- ICl in No. 8, Br$_{Cl}$ center (2-fold site), 1/16 substitution: SCAN+rVV10 (remark: doubtful: it includes the strain energy of another functional's geometry) substitution energy 0.08 eV
- VWSi$_4$ in No. 123, Ga$_{Si}$ center (next to 5 Si, 1 V and 4 W), 1/16 substitution: r²SCAN substitution energy 0.86 eV
- GaSn$_2$Sb in No. 122, In$_{Ga}$ center, 1/8 substitution: rev-vdW-DF2 (remark: doubtful: it includes the strain energy of another functional's geometry) substitution energy 0.26 eV
- SrRu$_2$GeP in No. 107, Pd$_{Ru}$ center, 1/10 substitution: rev-vdW-DF2 (remark: doubtful: it includes the strain energy of another functional's geometry) substitution energy -0.34 eV
- W$_2$MoS$_5$Te in No. 156, As$_{S}$ center (site 2 of 5), 1/20 substitution: BEEF-vdW substitution energy 1.84 eV
- chalcopyrite CuGaS$_2$, Te$_{Cu}$ center, 1/8 substitution: r2SCAN+rVV10 (remark: doubtful: it includes the strain energy of another functional's geometry) substitution energy 3.43 eV
- In$_3$Ga$_2$As$_2$Sb$_3$ in No. 5, Se$_{As}$ center (next to 4 In), 1/6 substitution: r²SCAN substitution energy 0.02 eV
- B1 CdSe, Br$_{Se}$ center, 1/16 substitution: HSE06 substitution energy -0.46 eV